LDA gives RbKW2O6 (Fm-3m) (remark: doubtful: the cell and its end members may not have kept one structure) an energy of mixing ΔE_mix (reference states: KWO3 and RbWO3, both in space group Pm-3m) of 1.981 meV per atom.